Computed values

C in Fd-3m, Be on C's site, charge 0, spin 1, about Cs symmetry
functional: PBEsol on HSE06 geometries
remark: such values missed their lab check; not corrected for spin contamination
spin-spin contribution to the zero-field splitting D: 1540 MHz
magnitude of the zero-field splitting parameter E (spin-spin contribution only): 416 MHz

4H-SiC in P63mc, C on Si's site next to Mg on Si's site, 4H polytype, charge 0, spin 1, on the hexagonal site of Si and the quasi-cubic site of Si, about C1 symmetry
functional: HSE06 hybrid DFT
remark: such values missed their lab check; the ground state is unsure; not corrected for spin contamination
spin-spin contribution to the zero-field splitting D: 1239 MHz
magnitude of the zero-field splitting parameter E (spin-spin contribution only): 268 MHz